Simulation summary

| compound | symmetry | system | theory | remark | result |
|---|---|---|---|---|---|
| BiRuO3 | R3c | -1.2% uniaxial strain along [0001] | DFT (PBE) | - | density of states N(E) averaged over approximately E_F ± 0.2 eV 0.631 states/eV per atom |
| ordered BaS0.5Te0.5 | #166 | -1.5% (0001) biaxial strain | DFT (PBEsol) | without LO-TO splitting | highest Γ-point phonon frequency 176 cm⁻¹ |